Calculated properties

With RPBE-D3//r2SCAN+rVV10, we obtain for pyridine adsorbed on fluorinated rutile SnO2(110), with 4.7 terminal F and 4.7 bridging F per nm² (coverage 0.78 per nm², intact) (remark: not checked against measurements; depends on the slab's thickness) an E_slab+ads − E_slab − E_ads,free of -0.86 eV.
Calculations on H_i-O_N in sinoite (disilicon dinitride oxide) (charge -1, spin 1/2, about C1 symmetry, nucleus: H with 1 Si at 1.47 Å, part of the defect, 2.75 Å from the atom with the most spin) with HSE (remark: this charge is never the stable one) yield an isotropic component of the ¹H hyperfine tensor of 63.3 MHz, an axial component b of the ¹H hyperfine tensor (with A∥ = a + 2b) of 4.03 MHz, a ∫(ρ↑ − ρ↓) dV over the atom's Voronoi cell of 0.084 electrons, an integrated s spin density inside the atomic PAW sphere of 0.016 electrons and a spin-up minus spin-down p occupation in the atom's PAW sphere of 0.001 electrons.